Calculated properties

When triclinic ordered Zn₀.₅Cd₀.₅N₆ in P1 is calculated with r2SCAN meta-GGA, the volume is 15.1 Å³ per atom.
When Heusler HfCo₂Ga is calculated with r2SCAN meta-GGA (remark: without LO-TO splitting), the highest zone-center phonon is 218 cm⁻¹.
We ran PET-OMat-S (machine-learned potential) on trigonal Pb₂LaS₃ in P3̄m1 and found that its shear modulus (Hill average) is 4.72 GPa, its Young's modulus (Hill average) is 13.45 GPa, its elastic constant C11 is 42.74 GPa, its elastic constant C12 is 33.61 GPa, its elastic constant C13 is 27.22 GPa and its elastic constant C33 is 28.91 GPa.
When monoclinic NbMoSi₄ in C2/m is calculated with rev-vdW-DF2 (remark: doubtful: it includes the strain energy of another functional's geometry), the formation energy is -0.45 eV per atom.